Sr2ZnNBi (space group #11) by r2SCAN (remark: doubtful) → electron effective mass 0.65 m_0
Be3HgSe4 (space group P-43m) by SCAN → electron effective mass 0.16 m_0
Li6S2Se (space group #139) by r2SCAN (remark: doubtful) → electron effective mass 0.39 m_0
CdI2-type SiS2 (space group P-3m1), sheet, 1 layer by rMS-RPBEl → electron effective mass 0.27 m_0
K2LiAg3V2O8 (space group #81) by LAK → electron effective mass 0.89 m_0
Li5CuO4 (space group #2) by r²SCAN-L (remark: doubtful) → electron effective mass 1.48 m_0
ScSiSe3 (space group #148) by r²SCAN+D3(BJ) → electron effective mass 0.90 m_0
GeBi2Se4 (space group #160) by LDA (remark: doubtful: the gap is so narrow that the bands may be inverted) → electron effective mass 0.14 m_0
NaAcPb2Se4 (space group I-4m2) by PBEsol → electron effective mass 0.27 m_0
LiAgSc2Se4 (space group #82) by HSE06 → electron effective mass 0.99 m_0
LaY2Sc3O9 (space group #8) by mBJ → electron effective mass 1.43 m_0
K2C4N4IBr (space group C2/m) by SCAN → electron effective mass 1.38 m_0
RbGa2F7 (space group #65) by rSCAN → electron effective mass 0.46 m_0
Zn4SSeTe2 (space group #38) by PBEsol → electron effective mass 0.11 m_0
BaBi2O4 (space group #166), two-dimensional structure, thickness of 2 layers by HISS → electron effective mass 1.29 m_0
ZnGa2S2Te2 (space group #1) by HSE06 → electron effective mass 0.19 m_0